Computed values

* delafossite copper indium oxide, +2.4% shear, axes [0001] and [1$\bar{1}$00]: DFT-HSE06 theoretical direct gap E$_{g}$,dir 2.646 eV, strain energy E$_{s}$ 0.471 meV per atom, τ$_{shear}$ 0.458 GPa